Calculated properties

We ran a learned potential (on structures that it relaxed and DFT didn't) on LaFeTeO$_6$ in P-31c (ion: Cu, by: interstitial, directions: 1) and found that its ML-potential diffusion barrier for interstitial copper along the most favourable path is 0.152 eV.
We ran a learned potential (on structures that it relaxed and DFT didn't) on beta-aluminum titanate (ion: Cu, by: interstitial, directions: 1) and found that its ML-potential diffusion barrier for interstitial copper along the most favourable path is 1.268 eV.
When scheelite-type calcium molybdate (ion: Cu, by: interstitial, directions: 1) is calculated with a learned potential (on structures that it relaxed and DFT didn't), the ML-potential diffusion barrier for interstitial copper along the most favourable path is 1.227 eV.
When geikielite (MgTiO3) in R-3 (ion: Cu, by: interstitial, directions: 1) is calculated with a learned potential (on structures that it relaxed and DFT didn't), the ML-potential diffusion barrier for interstitial copper along the most favourable path is 1.854 eV.